Calculated properties

TlCu2O4 (211) (I41/a); r2SCAN+U+rVV10; specific surface energy: 1.2 J/m²
CsLaIr4Ge2Si2 (P4/mmm), (001) surface, another cut; r²SCAN; specific surface energy: 0.5 J/m²
HgCd2 (10-10) (P-3m1); r2SCAN+rVV10; specific surface energy: 0.7 J/m²
Al2Se3 (100) (Cmc21); r²SCAN; specific surface energy: 0.3 J/m²
Cu6MgO8 (331) (Fm-3m); r²SCAN; specific surface energy: 1.0 J/m²
orthorhombic perovskite LaYO3 (110); r2SCAN+rVV10; specific surface energy: 1.5 J/m²
AcCoSi (111) (P213), no spin; r²SCAN; specific surface energy: 1.3 J/m²
WO3 (P31m), (10-10) surface; r²SCAN (remark: may be polar); specific surface energy: 2.2 J/m²
ZnHfO3 (R-3c), (10-14) surface; r²SCAN; specific surface energy: 1.4 J/m²
Zn2Ga7As9 (332) (Imm2); r²SCAN; specific surface energy: 0.7 J/m²
Ag2HfO3 (11-20) (P31m); r²SCAN (remark: may be polar); specific surface energy: 1.1 J/m²
AgCuZnSiS4 (110) (I-4); r²SCAN; specific surface energy: 0.6 J/m²
Ag5Pb3Zn8In(AsO4)12 (010) (C2); r²SCAN (remark: may be polar); specific surface energy: 0.7 J/m²
Ni3Pd2Ga10 (0001) (R-3m), no spin; r²SCAN; specific surface energy: 1.0 J/m²
K2Zr3Pd9P7 (41-50) (P-6); r2SCAN+rVV10 (remark: perhaps lowered by a distortion); specific surface energy: 1.2 J/m²
Ti3Os5Ge2 (100) (I4/m); r²SCAN (remark: may be polar); specific surface energy: 2.9 J/m²
Hf5As4 (Cmce), (011) surface; r²SCAN; specific surface energy: 1.3 J/m²
HfMo7 (001) (C2/m); r²SCAN; specific surface energy: 3.0 J/m²
Sc2In(AsO4)3 (110) (Imma); r²SCAN; specific surface energy: 0.8 J/m²
Nb12Si11B (120) (Amm2); r²SCAN; specific surface energy: 1.8 J/m²
ordered Ba0.75Sr0.25TiO3 (211) (I4mm); r²SCAN; specific surface energy: 1.0 J/m²
CsIr2B2 (001) (I4/mmm), another cut; r²SCAN; specific surface energy: 0.7 J/m²
NaY2Te4 (0001) (R-3m); r2SCAN+rVV10; specific surface energy: 0.2 J/m²
Th2O2S (0001) (P-3m1); r²SCAN; specific surface energy: 1.0 J/m²
KIr2PtGa4 (P4/mmm), (111) surface; r²SCAN (remark: perhaps lowered by a distortion); specific surface energy: 0.7 J/m²
TiGe2Si9N16 (100) (Pm); r²SCAN; specific surface energy: 2.0 J/m²
La2Ti2Si2O11 (20-1) (P21/c); r²SCAN; specific surface energy: 0.9 J/m²
FeCo2Si3 (P212121), (011) surface; r²SCAN; specific surface energy: 2.1 J/m²
NiAs-type AlAs (21-30) (P63/mmc); r²SCAN; specific surface energy: 0.6 J/m²
Cs2Cu2MgI3Br3 (100) (P21/m); r2SCAN+rVV10; specific surface energy: 0.2 J/m²
NaBi15O8F32 (11-1) (P1); r2SCAN+rVV10 (remark: may be polar); specific surface energy: 0.5 J/m²
InGa2S4 (Imm2), (011) surface; r2SCAN+rVV10; specific surface energy: 0.5 J/m²